Relaxed structures from a DFT study of N on O's site next to Si on In's site in In2O3 (Ia-3)

They can include metastable forms and reference structures, such as a clean host or a free molecule. Learned potentials proposed many of the starting structures, and made any amorphous part.

A periodic cell (In63NO95Si, charge +4), relaxed in HSE06:
160
Lattice="-10.1395 0 10.1395 -10.1395 0 -10.1395 0 -10.1395 -10.1395" pbc="T T T"
O -8.956 -9.039 -16.738
O -11.71 -8.94 -16.335
In -10.167 -7.635 -15.514
In -7.592 -9.802 -15.178
O -13.644 -8.945 -14.085
O -9.017 -8.569 -14
O -11.257 -6.634 -14.003
O -6.269 -9.063 -13.598
In -9.837 -10.111 -12.676
In -12.676 -7.609 -12.674
In -10.496 -5.073 -12.661
In -7.613 -7.605 -12.649
O -11.377 -9.016 -11.688
O -8.968 -6.193 -11.692
O -14.215 -8.488 -11.362
O -3.919 -8.561 -11.347
O -6.191 -6.633 -11.337
O -11.348 -3.505 -11.332
O -8.601 -8.982 -11.247
O -11.753 -6.26 -11.236
In -10.156 -7.598 -10.467
In -12.708 -9.772 -10.134
In -2.495 -9.758 -10.139
In -7.606 -5.402 -10.138
In -12.704 -4.741 -10.119
In -15.241 -7.619 -9.775
In -5.058 -7.597 -9.817
In -10.158 -2.535 -9.805
O -6.616 -8.968 -9.054
O -3.459 -6.26 -9.062
O -16.818 -8.849 -9.011
O -13.787 -6.25 -9.012
O -8.584 -3.862 -9.026
O -11.705 -1.176 -9.029
O -11.293 -8.56 -8.941
O -1.037 -8.532 -8.933
O -9.021 -6.635 -8.948
O -14.064 -3.488 -8.916
O -14.051 -9.015 -8.58
O -3.847 -9.018 -8.596
O -6.246 -6.187 -8.582
O -16.571 -6.026 -8.648
O -11.346 -3.96 -8.581
O -8.938 -1.095 -8.58
In -5.382 -10.122 -7.607
In -12.704 -7.609 -7.59
In -7.602 -7.612 -7.637
In -2.533 -7.607 -7.619
In -9.808 -5.076 -7.62
In -4.721 -5.065 -7.621
In -14.834 -5.02 -7.551
In -12.643 -2.522 -7.581
In -7.616 -2.53 -7.603
In -10.481 -0.007 -7.602
In -17.755 -7.688 -7.486
O -8.947 -9.051 -6.682
O -11.366 -6.184 -6.648
O -1.206 -6.199 -6.615
O -16.397 -3.975 -6.623
O -6.259 -3.95 -6.605
O -14.008 -1.111 -6.634
O -6.196 -8.589 -6.299
O -14.129 -6.624 -6.265
O -3.945 -6.635 -6.295
O -9.033 -3.514 -6.261
O -11.251 -1.547 -6.268
O -11.716 -8.949 -6.193
O -16.301 -8.585 -6.238
O -18.718 -6.262 -6.22
O -8.59 -6.288 -6.199
O -13.624 -3.858 -6.163
O -3.499 -3.877 -6.192
O -6.638 -1.199 -6.165
In -10.158 -7.611 -5.456
In -15.192 -2.532 -5.387
In -5.069 -2.534 -5.424
In -7.631 -9.836 -5.129
In -12.669 -5.411 -5.064
In -2.531 -5.413 -5.082
In -7.632 -4.753 -5.106
In -12.68 -0.333 -5.07
In -17.725 -4.739 -5.033
In -5.035 -7.655 -4.801
In -10.172 -2.529 -4.755
In -15.191 -7.606 -4.688
O -13.633 -8.951 -3.954
O -16.766 -6.289 -3.951
O -6.605 -6.294 -4.01
O -11.712 -3.854 -3.962
O -8.627 -1.171 -3.989
O -9.06 -8.61 -3.919
O -11.203 -6.614 -3.866
O -1.586 -3.882 -3.946
O -16.32 -3.514 -3.865
O -14.098 -1.555 -3.868
O -3.978 -1.589 -3.869
O -6.229 -3.51 -3.806
O -6.255 -9.064 -3.571
O -13.979 -6.187 -3.484
O -3.845 -6.206 -3.545
O -19.097 -3.961 -3.505
O -8.938 -3.953 -3.498
O -11.344 -1.107 -3.5
In -7.597 -7.721 -2.701
In -5.341 -5.08 -2.726
In -7.665 -2.45 -2.65
In -12.632 -7.606 -2.55
In -10.495 -5.003 -2.574
In -2.552 -2.539 -2.559
In -15.538 -5.072 -2.519
In -17.741 -2.54 -2.526
In -12.695 -2.512 -2.537
In -14.88 -0.009 -2.54
In -4.71 -0.003 -2.543
O -11.303 -9.018 -1.57
O -8.619 -6.1 -1.605
O -13.993 -3.954 -1.557
O -16.422 -1.099 -1.554
O -4.106 -3.936 -1.499
O -6.248 -1.301 -1.548
O -6.356 -6.426 -1.265
O -11.259 -3.485 -1.202
O -19.184 -1.555 -1.197
O -8.998 -1.604 -1.211
O -8.54 -8.895 -1.146
O -11.503 -6.243 -1.123
O -16.762 -3.865 -1.104
O -13.661 -1.158 -1.111
O -3.454 -1.153 -1.138
N -7.462 -5.514 -1.025
In -10.099 -7.655 -0.352
In -15.205 -2.528 -0.331
In -4.906 -2.379 -0.245
In -12.645 -4.73 -0.016
In -7.609 -0.363 0.003
In -17.75 -0.341 0
In -10.196 -2.47 0.304
Si -7.753 -5.461 0.727
O -8.951 -6.511 1.142
O -8.301 -4.003 1.111
O -11.724 -1.174 1.11
O -14.053 -3.5 1.193
O -6.177 -1.573 1.2
O -16.321 -1.528 1.205
O -11.227 -3.924 1.539
O -8.952 -1.216 1.551
In -12.676 -2.523 2.537
In -10.496 -0.009 2.526
In -7.565 -2.51 2.588
In -15.545 -0.018 2.554
In -9.886 -5.004 2.701
O -14.009 -1.113 3.513
O -9.001 -3.49 3.879
O -11.247 -1.582 3.868
O -6.605 -1.204 3.955
In -12.672 -0.346 5.063
In -10.147 -2.533 5.43
O -8.575 -1.208 6.179
O -11.354 -1.121 6.628
In -9.809 -0.034 7.586

A periodic cell (In63NO95Si, charge +3, net moment 1 μB), relaxed in HSE06:
160
Lattice="-10.1395 0 10.1395 -10.1395 0 -10.1395 0 -10.1395 -10.1395" pbc="T T T"
O -8.932 -9.033 -16.794
O -11.707 -8.937 -16.334
In -10.142 -7.605 -15.587
In -7.598 -9.809 -15.245
O -13.646 -8.946 -14.089
O -9.036 -8.576 -14.014
O -11.264 -6.649 -14.023
O -6.264 -9.045 -13.66
In -12.732 -7.58 -12.724
In -7.582 -7.645 -12.715
In -10.518 -5.071 -12.717
O -11.227 -8.875 -11.561
O -9.124 -6.385 -11.601
O -14.069 -8.586 -11.356
O -3.973 -8.57 -11.35
O -6.268 -6.658 -11.332
O -11.546 -6.454 -11.257
O -11.255 -3.587 -11.326
O -8.791 -8.782 -11.24
Si -10.175 -7.626 -11.009
In -12.763 -9.842 -10.2
In -2.539 -9.799 -10.142
In -7.61 -5.438 -10.147
In -12.644 -4.743 -10.126
In -15.191 -7.583 -9.814
In -5.092 -7.621 -9.806
In -10.147 -2.555 -9.792
N -10.244 -7.653 -9.225
O -16.699 -8.957 -9.034
O -6.689 -8.928 -9.026
O -13.585 -6.275 -9.047
O -3.563 -6.249 -9.035
O -8.615 -4.012 -8.994
O -11.703 -1.201 -9.029
O -1.129 -8.574 -8.943
O -14.087 -3.514 -8.943
O -9.263 -6.833 -8.802
O -13.873 -8.983 -8.597
O -3.903 -9.022 -8.59
O -16.372 -6.186 -8.587
O -6.359 -6.204 -8.573
O -11.341 -3.947 -8.554
O -8.94 -1.167 -8.572
In -15.528 -10.135 -7.615
In -17.726 -7.6 -7.615
In -2.553 -7.605 -7.617
In -4.745 -5.062 -7.614
In -14.87 -5.043 -7.607
In -12.685 -2.52 -7.598
In -7.59 -2.548 -7.605
In -10.481 -0.008 -7.612
In -7.542 -7.629 -7.496
In -12.701 -7.526 -7.544
In -9.848 -4.987 -7.482
O -1.206 -6.169 -6.662
O -8.916 -9.026 -6.592
O -11.348 -6.169 -6.591
O -16.407 -3.964 -6.629
O -6.27 -3.965 -6.639
O -14.015 -1.114 -6.632
O -11.668 -8.939 -6.323
O -16.302 -8.576 -6.281
O -14.113 -6.606 -6.258
O -3.974 -6.627 -6.277
O -6.151 -8.61 -6.241
O -18.715 -6.271 -6.192
O -8.577 -6.245 -6.19
O -13.644 -3.868 -6.175
O -3.512 -3.856 -6.2
O -9.007 -3.47 -6.231
O -11.253 -1.561 -6.246
O -6.613 -1.199 -6.198
In -10.127 -7.593 -5.384
In -15.215 -2.54 -5.406
In -5.068 -2.531 -5.415
In -2.544 -5.401 -5.109
In -17.748 -4.739 -5.076
In -12.678 -0.335 -5.083
In -7.587 -9.832 -5.025
In -12.697 -5.386 -5.026
In -7.596 -4.712 -5.042
In -15.207 -7.61 -4.73
In -5.075 -7.592 -4.723
In -10.142 -2.515 -4.703
O -13.618 -8.933 -3.985
O -6.64 -6.267 -3.953
O -1.578 -3.879 -3.962
O -8.565 -1.189 -3.957
O -9.028 -8.591 -3.863
O -11.259 -6.626 -3.867
O -16.793 -6.278 -3.943
O -11.695 -3.858 -3.94
O -16.338 -3.514 -3.871
O -6.176 -3.493 -3.869
O -14.091 -1.569 -3.881
O -3.954 -1.559 -3.885
O -6.266 -9.021 -3.493
O -14.031 -6.193 -3.493
O -3.876 -6.161 -3.517
O -19.08 -4.021 -3.466
O -8.942 -3.93 -3.479
O -11.356 -1.062 -3.46
In -14.895 -0.03 -2.568
In -9.78 -0.02 -2.57
In -12.67 -7.598 -2.522
In -7.611 -7.607 -2.522
In -15.566 -5.072 -2.544
In -10.472 -5.061 -2.514
In -5.417 -5.057 -2.531
In -12.688 -2.551 -2.545
In -17.758 -2.55 -2.53
In -7.584 -2.516 -2.527
In -2.549 -2.544 -2.536
In -4.717 -0.005 -2.541
O -11.34 -9.019 -1.559
O -8.939 -6.189 -1.559
O -14.036 -3.961 -1.564
O -16.409 -1.141 -1.567
O -3.847 -3.991 -1.549
O -6.287 -1.064 -1.546
O -6.169 -6.632 -1.202
O -11.257 -3.47 -1.184
O -19.177 -1.594 -1.183
O -9.013 -1.488 -1.182
O -8.572 -8.959 -1.097
O -11.703 -6.246 -1.1
O -16.813 -3.911 -1.113
O -6.625 -3.855 -1.11
O -13.659 -1.218 -1.132
O -3.508 -1.207 -1.119
In -10.139 -7.605 -0.331
In -15.235 -2.561 -0.349
In -5.066 -2.53 -0.33
In -7.599 -5.408 -0.003
In -12.68 -4.714 0.004
In -17.741 -0.354 0.005
In -7.626 -0.311 0.018
In -10.121 -2.513 0.334
O -8.576 -3.871 1.109
O -11.627 -0.973 1.123
O -9.008 -6.633 1.197
O -14.086 -3.479 1.191
O -16.323 -1.578 1.191
O -6.188 -1.557 1.196
O -11.333 -3.868 1.564
O -8.923 -1.131 1.58
In -9.798 -5.057 2.527
In -7.584 -2.557 2.539
In -12.684 -2.51 2.533
In -5.409 -0.023 2.532
In -10.382 -0.083 2.648
O -13.995 -1.086 3.482
O -9.027 -3.506 3.89
O -11.258 -1.578 3.894
O -6.638 -1.206 3.964
In -12.672 -0.336 5.065
In -10.139 -2.556 5.434
O -8.588 -1.222 6.202
O -11.34 -1.126 6.638
In -9.808 -0.01 7.626

A periodic cell (In63NO95Si, charge +4), relaxed in DD-r2SCAN (23.2% exact exchange):
160
Lattice="-10.079 0 10.079 -10.079 0 -10.079 0 -10.079 -10.079" pbc="T T T"
O -8.901 -8.987 -16.639
O -11.642 -8.889 -16.232
In -10.107 -7.592 -15.42
In -7.548 -9.744 -15.087
O -13.561 -8.893 -14.003
O -8.966 -8.519 -13.913
O -11.187 -6.596 -13.917
O -6.234 -9.015 -13.514
In -9.778 -10.055 -12.598
In -12.6 -7.568 -12.598
In -7.568 -7.562 -12.572
In -10.434 -5.045 -12.582
O -11.311 -8.97 -11.617
O -8.912 -6.156 -11.621
O -3.898 -8.512 -11.278
O -14.134 -8.44 -11.297
O -6.151 -6.597 -11.271
O -11.278 -3.487 -11.263
O -8.549 -8.928 -11.175
O -11.683 -6.228 -11.164
In -10.095 -7.556 -10.403
In -12.634 -9.718 -10.072
In -2.477 -9.703 -10.076
In -7.561 -5.373 -10.077
In -12.629 -4.717 -10.055
In -5.028 -7.553 -9.756
In -15.153 -7.572 -9.719
In -10.097 -2.523 -9.745
O -6.575 -8.914 -9.001
O -16.722 -8.796 -8.959
O -13.703 -6.217 -8.961
O -3.438 -6.229 -9.008
O -8.533 -3.84 -8.974
O -11.636 -1.174 -8.974
O -11.224 -8.511 -8.885
O -1.024 -8.481 -8.872
O -8.972 -6.599 -8.891
O -13.985 -3.471 -8.855
O -16.47 -5.982 -8.6
O -13.968 -8.965 -8.53
O -3.821 -8.971 -8.542
O -6.212 -6.149 -8.53
O -11.281 -3.942 -8.527
O -8.883 -1.089 -8.527
In -5.349 -10.063 -7.558
In -7.557 -7.568 -7.589
In -2.52 -7.566 -7.57
In -9.75 -5.049 -7.572
In -4.694 -5.037 -7.575
In -7.571 -2.518 -7.557
In -10.418 -0.01 -7.553
In -12.63 -7.566 -7.545
In -14.748 -4.995 -7.505
In -12.567 -2.511 -7.532
In -17.649 -7.639 -7.443
O -8.893 -9.001 -6.642
O -1.203 -6.165 -6.575
O -11.3 -6.147 -6.606
O -16.306 -3.956 -6.585
O -6.224 -3.932 -6.566
O -13.922 -1.105 -6.594
O -6.158 -8.538 -6.261
O -3.927 -6.597 -6.257
O -11.648 -8.897 -6.153
O -16.203 -8.534 -6.203
O -14.049 -6.589 -6.228
O -8.538 -6.255 -6.156
O -18.608 -6.226 -6.182
O -3.477 -3.853 -6.151
O -8.982 -3.495 -6.225
O -11.181 -1.542 -6.23
O -13.545 -3.837 -6.12
O -6.6 -1.196 -6.124
In -10.098 -7.57 -5.421
In -15.102 -2.521 -5.353
In -5.039 -2.522 -5.39
In -7.586 -9.779 -5.096
In -7.586 -4.727 -5.073
In -12.593 -5.381 -5.031
In -2.518 -5.383 -5.049
In -17.621 -4.713 -5.002
In -12.603 -0.336 -5.037
In -5.006 -7.612 -4.769
In -15.101 -7.565 -4.658
In -10.109 -2.517 -4.724
O -6.568 -6.259 -3.98
O -8.575 -1.168 -3.966
O -13.551 -8.898 -3.929
O -9.01 -8.561 -3.891
O -16.667 -6.256 -3.931
O -1.578 -3.86 -3.923
O -11.64 -3.834 -3.938
O -11.132 -6.579 -3.839
O -16.221 -3.496 -3.839
O -6.187 -3.49 -3.783
O -14.016 -1.55 -3.841
O -3.958 -1.582 -3.842
O -6.22 -9.017 -3.549
O -13.894 -6.151 -3.461
O -3.822 -6.169 -3.518
O -18.982 -3.943 -3.482
O -8.879 -3.933 -3.475
O -11.277 -1.102 -3.476
In -7.551 -7.679 -2.68
In -5.313 -5.052 -2.702
In -10.427 -4.979 -2.556
In -7.614 -2.438 -2.633
In -12.556 -7.562 -2.531
In -15.445 -5.044 -2.503
In -17.636 -2.527 -2.51
In -12.618 -2.502 -2.52
In -2.539 -2.528 -2.54
In -14.791 -0.013 -2.525
In -4.682 -0.006 -2.523
O -11.235 -8.967 -1.557
O -8.571 -6.059 -1.597
O -13.907 -3.937 -1.547
O -4.08 -3.917 -1.484
O -6.208 -1.293 -1.536
O -16.327 -1.091 -1.544
O -6.312 -6.41 -1.252
O -11.185 -3.468 -1.197
O -8.943 -1.597 -1.204
O -19.072 -1.548 -1.19
O -8.487 -8.841 -1.134
O -11.437 -6.211 -1.111
O -16.663 -3.843 -1.094
O -13.58 -1.158 -1.101
O -3.429 -1.15 -1.127
N -7.406 -5.475 -1.028
In -10.036 -7.609 -0.346
In -15.115 -2.516 -0.328
In -4.876 -2.366 -0.236
In -12.569 -4.706 -0.015
In -7.562 -0.361 0.005
In -17.645 -0.34 0.002
In -10.128 -2.463 0.304
Si -7.703 -5.415 0.716
O -8.894 -6.461 1.132
O -8.255 -3.965 1.09
O -11.654 -1.174 1.1
O -13.972 -3.483 1.188
O -6.14 -1.565 1.2
O -16.221 -1.521 1.2
O -11.165 -3.907 1.529
O -8.898 -1.204 1.544
In -12.601 -2.51 2.521
In -15.453 -0.019 2.54
In -10.434 -0.011 2.51
In -7.524 -2.492 2.577
In -9.83 -4.978 2.684
O -13.924 -1.106 3.492
O -11.178 -1.576 3.844
O -8.952 -3.471 3.853
O -6.564 -1.199 3.938
In -12.598 -0.347 5.035
In -10.088 -2.52 5.398
O -8.524 -1.205 6.14
O -11.289 -1.114 6.591
In -9.752 -0.036 7.543

A periodic cell (In63NO95Si, charge +3, net moment 1 μB), relaxed in DD-r2SCAN (23.2% exact exchange):
160
Lattice="-10.079 0 10.079 -10.079 0 -10.079 0 -10.079 -10.079" pbc="T T T"
O -8.876 -8.98 -16.693
O -11.637 -8.88 -16.233
In -10.08 -7.559 -15.492
In -7.551 -9.75 -15.155
O -13.563 -8.89 -14.008
O -8.986 -8.522 -13.924
O -11.192 -6.61 -13.933
O -6.228 -8.993 -13.579
In -7.535 -7.599 -12.638
In -12.655 -7.534 -12.647
In -10.451 -5.039 -12.641
O -11.16 -8.823 -11.492
O -9.068 -6.345 -11.528
O -13.985 -8.534 -11.291
O -3.952 -8.516 -11.286
O -6.228 -6.617 -11.266
O -11.182 -3.563 -11.263
O -8.738 -8.728 -11.162
O -11.476 -6.415 -11.179
Si -10.114 -7.581 -10.94
In -12.682 -9.784 -10.142
In -2.523 -9.74 -10.082
In -7.57 -5.406 -10.088
In -12.566 -4.718 -10.07
In -15.1 -7.537 -9.757
In -5.059 -7.572 -9.749
In -10.084 -2.539 -9.735
N -10.187 -7.613 -9.162
O -16.6 -8.9 -8.985
O -6.647 -8.868 -8.976
O -13.503 -6.242 -8.996
O -3.538 -6.212 -8.985
O -11.632 -1.195 -8.98
O -1.117 -8.521 -8.888
O -8.562 -3.98 -8.944
O -14.003 -3.494 -8.892
O -9.202 -6.784 -8.746
O -3.875 -8.969 -8.54
O -13.788 -8.935 -8.546
O -6.32 -6.158 -8.523
O -16.275 -6.146 -8.537
O -11.275 -3.929 -8.506
O -8.884 -1.154 -8.522
In -15.432 -10.073 -7.572
In -17.619 -7.554 -7.571
In -2.537 -7.559 -7.573
In -14.779 -5.014 -7.564
In -4.716 -5.03 -7.571
In -12.608 -2.505 -7.556
In -7.544 -2.532 -7.561
In -10.417 -0.007 -7.568
In -7.496 -7.578 -7.455
In -12.625 -7.484 -7.5
In -9.789 -4.959 -7.441
O -8.859 -8.971 -6.556
O -11.281 -6.133 -6.555
O -1.199 -6.129 -6.621
O -16.309 -3.943 -6.592
O -6.233 -3.942 -6.6
O -13.929 -1.104 -6.596
O -11.598 -8.887 -6.284
O -6.111 -8.557 -6.207
O -16.2 -8.523 -6.248
O -14.031 -6.567 -6.224
O -3.952 -6.586 -6.243
O -18.601 -6.235 -6.153
O -3.488 -3.83 -6.163
O -8.955 -3.447 -6.198
O -11.183 -1.551 -6.213
O -6.573 -1.192 -6.161
O -8.525 -6.207 -6.149
O -13.56 -3.843 -6.138
In -10.066 -7.547 -5.352
In -15.123 -2.525 -5.376
In -5.035 -2.514 -5.385
In -2.528 -5.366 -5.079
In -12.603 -0.332 -5.055
In -7.54 -9.772 -4.997
In -12.62 -5.354 -4.999
In -17.638 -4.711 -5.049
In -7.55 -4.681 -5.013
In -15.116 -7.564 -4.703
In -5.043 -7.545 -4.697
In -10.081 -2.499 -4.678
O -13.535 -8.877 -3.965
O -16.692 -6.242 -3.922
O -6.599 -6.229 -3.934
O -1.565 -3.855 -3.942
O -11.624 -3.833 -3.922
O -14.01 -1.559 -3.858
O -3.929 -1.55 -3.861
O -8.515 -1.181 -3.938
O -8.976 -8.538 -3.84
O -11.188 -6.586 -3.843
O -16.235 -3.492 -3.848
O -6.135 -3.469 -3.845
O -6.23 -8.968 -3.472
O -13.944 -6.153 -3.473
O -3.849 -6.12 -3.497
O -8.885 -3.908 -3.459
O -18.96 -4 -3.446
O -11.293 -1.051 -3.44
In -14.805 -0.029 -2.554
In -9.723 -0.019 -2.555
In -12.594 -7.552 -2.508
In -7.564 -7.56 -2.509
In -15.472 -5.042 -2.529
In -10.407 -5.03 -2.501
In -5.383 -5.025 -2.518
In -17.649 -2.533 -2.517
In -12.613 -2.537 -2.533
In -7.538 -2.499 -2.513
In -2.53 -2.528 -2.522
In -4.687 -0.005 -2.529
O -11.274 -8.967 -1.552
O -8.882 -6.147 -1.552
O -13.949 -3.941 -1.556
O -16.311 -1.13 -1.559
O -3.819 -3.97 -1.543
O -6.25 -1.052 -1.54
O -6.127 -6.592 -1.2
O -11.187 -3.447 -1.182
O -19.063 -1.584 -1.18
O -8.962 -1.478 -1.18
O -8.519 -8.901 -1.089
O -11.631 -6.21 -1.092
O -16.714 -3.885 -1.104
O -6.584 -3.829 -1.103
O -13.575 -1.213 -1.124
O -3.485 -1.201 -1.112
In -10.077 -7.558 -0.33
In -15.143 -2.546 -0.348
In -5.034 -2.514 -0.33
In -7.551 -5.374 -0.005
In -12.601 -4.686 0.003
In -17.635 -0.349 0.004
In -7.579 -0.303 0.014
In -10.059 -2.497 0.33
O -8.523 -3.845 1.097
O -11.554 -0.971 1.114
O -8.956 -6.593 1.191
O -14.002 -3.457 1.184
O -16.221 -1.567 1.185
O -6.147 -1.545 1.187
O -11.264 -3.849 1.554
O -8.864 -1.119 1.568
In -9.738 -5.026 2.51
In -12.605 -2.493 2.516
In -7.537 -2.541 2.519
In -5.376 -0.02 2.515
In -10.316 -0.083 2.632
O -13.907 -1.076 3.461
O -8.973 -3.484 3.862
O -11.186 -1.571 3.868
O -6.598 -1.2 3.939
In -12.592 -0.333 5.034
In -10.075 -2.541 5.399
O -8.534 -1.216 6.159
O -11.272 -1.115 6.597
In -9.748 -0.009 7.579

A periodic cell (In63NO95Si, charge +4), relaxed in r2SCAN:
160
Lattice="-10.1569 0 10.1569 -10.1569 0 -10.1569 0 -10.1569 -10.1569" pbc="T T T"
O -8.972 -9.057 -16.767
O -11.733 -8.959 -16.36
In -10.185 -7.652 -15.538
In -7.605 -9.82 -15.202
O -13.664 -8.964 -14.109
O -9.033 -8.585 -14.021
O -11.276 -6.649 -14.025
O -6.281 -9.081 -13.618
In -9.852 -10.135 -12.695
In -12.697 -7.626 -12.695
In -7.626 -7.62 -12.669
In -10.515 -5.084 -12.68
O -11.396 -9.038 -11.708
O -8.982 -6.205 -11.712
O -3.926 -8.577 -11.364
O -14.238 -8.507 -11.383
O -6.2 -6.649 -11.356
O -8.614 -8.998 -11.263
O -11.774 -6.276 -11.253
O -11.365 -3.513 -11.35
In -10.174 -7.614 -10.484
In -12.731 -9.793 -10.15
In -2.497 -9.777 -10.155
In -7.619 -5.414 -10.155
In -12.727 -4.753 -10.135
In -15.272 -7.631 -9.795
In -5.067 -7.612 -9.831
In -10.176 -2.542 -9.821
O -6.627 -8.984 -9.068
O -3.465 -6.276 -9.075
O -16.852 -8.868 -9.025
O -11.313 -8.576 -8.955
O -9.039 -6.651 -8.961
O -13.808 -6.265 -9.028
O -8.598 -3.871 -9.042
O -11.727 -1.181 -9.043
O -1.034 -8.545 -8.943
O -14.093 -3.497 -8.927
O -16.599 -6.027 -8.665
O -14.078 -9.033 -8.595
O -3.853 -9.039 -8.607
O -6.259 -6.198 -8.595
O -11.367 -3.971 -8.593
O -8.954 -1.099 -8.592
In -5.391 -10.141 -7.617
In -12.729 -7.624 -7.603
In -7.615 -7.626 -7.648
In -2.539 -7.624 -7.629
In -9.825 -5.087 -7.631
In -4.73 -5.076 -7.634
In -14.863 -5.034 -7.564
In -12.665 -2.53 -7.592
In -7.629 -2.537 -7.616
In -10.499 -0.01 -7.613
In -17.787 -7.698 -7.5
O -8.963 -9.068 -6.694
O -11.387 -6.196 -6.659
O -1.212 -6.216 -6.626
O -16.43 -3.984 -6.636
O -6.271 -3.961 -6.619
O -14.032 -1.116 -6.646
O -6.208 -8.602 -6.308
O -14.156 -6.64 -6.274
O -3.955 -6.649 -6.304
O -9.05 -3.521 -6.272
O -11.269 -1.554 -6.277
O -11.739 -8.967 -6.203
O -16.329 -8.598 -6.248
O -18.751 -6.274 -6.227
O -8.603 -6.302 -6.206
O -13.648 -3.867 -6.171
O -3.503 -3.885 -6.2
O -6.652 -1.204 -6.174
In -10.176 -7.627 -5.464
In -15.219 -2.54 -5.396
In -5.077 -2.541 -5.433
In -7.645 -9.853 -5.136
In -12.691 -5.423 -5.071
In -2.538 -5.426 -5.087
In -7.645 -4.763 -5.113
In -12.701 -0.339 -5.077
In -17.757 -4.748 -5.041
In -5.044 -7.671 -4.805
In -10.187 -2.536 -4.76
In -15.217 -7.623 -4.693
O -13.654 -8.967 -3.958
O -16.797 -6.302 -3.958
O -6.622 -6.307 -4.011
O -11.733 -3.864 -3.968
O -1.591 -3.892 -3.952
O -8.638 -1.177 -3.993
O -9.078 -8.625 -3.923
O -11.22 -6.63 -3.871
O -16.347 -3.521 -3.87
O -14.123 -1.563 -3.873
O -3.986 -1.594 -3.875
O -6.236 -3.516 -3.817
O -6.265 -9.085 -3.577
O -14.003 -6.199 -3.487
O -3.853 -6.22 -3.545
O -19.13 -3.971 -3.508
O -8.951 -3.963 -3.503
O -11.363 -1.112 -3.503
In -7.608 -7.737 -2.7
In -5.356 -5.092 -2.723
In -12.652 -7.62 -2.55
In -10.511 -5.017 -2.576
In -7.672 -2.462 -2.649
In -2.56 -2.549 -2.561
In -15.565 -5.083 -2.522
In -17.773 -2.546 -2.53
In -12.715 -2.521 -2.539
In -14.904 -0.013 -2.543
In -4.718 -0.005 -2.543
O -11.32 -9.036 -1.57
O -8.648 -6.108 -1.605
O -14.016 -3.965 -1.56
O -6.255 -1.298 -1.551
O -16.451 -1.101 -1.557
O -4.109 -3.947 -1.501
O -6.353 -6.465 -1.261
O -11.273 -3.494 -1.204
O -19.217 -1.561 -1.198
O -9.011 -1.611 -1.211
O -8.549 -8.911 -1.145
O -11.53 -6.258 -1.121
O -16.792 -3.874 -1.105
O -13.683 -1.166 -1.11
O -3.456 -1.159 -1.137
N -7.47 -5.508 -1.034
In -10.112 -7.667 -0.35
In -15.232 -2.535 -0.331
In -4.918 -2.387 -0.242
In -12.666 -4.742 -0.014
In -7.62 -0.364 0.005
In -17.781 -0.344 0.002
In -10.204 -2.484 0.308
Si -7.764 -5.46 0.725
O -8.963 -6.513 1.144
O -8.316 -3.997 1.095
O -11.744 -1.182 1.109
O -14.078 -3.508 1.196
O -6.19 -1.578 1.208
O -16.348 -1.535 1.208
O -11.25 -3.937 1.544
O -8.967 -1.215 1.558
In -12.697 -2.53 2.541
In -10.515 -0.011 2.53
In -7.581 -2.513 2.595
In -15.574 -0.018 2.56
In -9.906 -5.018 2.707
O -14.033 -1.116 3.517
O -9.018 -3.496 3.884
O -11.265 -1.588 3.875
O -6.616 -1.206 3.966
In -12.695 -0.35 5.074
In -10.166 -2.54 5.441
O -8.589 -1.213 6.189
O -11.376 -1.125 6.644
In -9.826 -0.036 7.601
